Computed values

## Pb2Sn2SeSTe2 (space group Pm)
r²SCAN+rVV10 results
enthalpy of formation: -0.48 eV per atom

## ZnCuYCa (space group F-43m)
PET-OMat-S (machine-learned potential) results
arithmetic mean of the Voigt and Reuss shear moduli: 23.03 GPa
Young's modulus E in the Hill approximation: 59.68 GPa
stiffness matrix element C11: 68.79 GPa
stiffness matrix element C12: 38.61 GPa
stiffness matrix element C44: 30.58 GPa
Poisson's ratio (Hill): 0.296

## MoZr2Ta2P5 (space group P-6m2)
AM05 results
enthalpy of formation: -1.02 eV per atom

## Ta2CO (space group P3m1)
HSE06 hybrid DFT results
remark: without LO-TO splitting
highest Γ-point phonon frequency: 725 cm-1

## HfLi2P2 (space group P-3m1)
LAK results
mean atomic volume: 17.0 Å^3/atom

## Sn5Si2C (space group P3m1)
GFN1-xTB (tight binding) results
mean atomic volume: 25.4 Å^3/atom

## GaAlAsSb (space group Pmm2)
DFT (PBEsol) results
remark: without LO-TO splitting
highest Γ-point phonon frequency: 343 cm-1

## Cd4SeTe3 (space group Pm)
TPSSh results
calculated Eg (direct): 1.252 eV

## zinc tin diphosphide (ZnSnP2) (space group P-4m2)
HSE06 hybrid DFT results
calculated Eg (direct): 1.406 eV
measured: ZnSnP2 (I-42d): band gap 1.45 eV (298 K)

## CsNaLi2Sn2S4 (space group Cm)
DFT (PBEsol) results
mean atomic volume: 26.5 Å^3/atom

## RuYSi (space group P4/nmm), cell parameters taken from YNiSi
HSE06 hybrid DFT results
near-Fermi-level density of states (DOS, window half-width ≈ 0.2 eV): 0.485 states/eV per atom

## Al4ZnTi5 (space group P4/mmm)
rev-vdW-DF2 results
enthalpy of formation: -0.38 eV per atom

## Ti3Se2S4 (space group C2/m)
r2SCAN meta-GGA results
remark: doubtful: it includes the strain energy of another functional's geometry
enthalpy of mixing ΔH_mix from the P-3m1 end members TiSe2 and TiS2: 1.466 meV per atom

## MgCa3PNI2 (space group Pm)
r²SCAN+rVV10 results
enthalpy of formation: -1.47 eV per atom

## AuCuPd2 (space group P4/mmm)
EAM (force field) results
arithmetic mean of the Voigt and Reuss shear moduli: 38.92 GPa
Young's modulus E in the Hill approximation: 108.3 GPa
stiffness matrix element C11: 224.4 GPa
stiffness matrix element C12: 119.8 GPa
stiffness matrix element C13: 155.9 GPa
stiffness matrix element C33: 181.8 GPa

## AlGa3In2N6 (space group P3m1)
r2SCAN meta-GGA results
lowest zone-center optical phonon frequency (negative if imaginary): 59.00 cm-1
κl,avg (300 K): 73.83 W/m·K
κL (⊥ c, 300 K): 89.34 W/m·K
lattice thermal conductivity (κxx + κyy + κzz)/3 at 300 K with one isotope per element: 78.68 W/m·K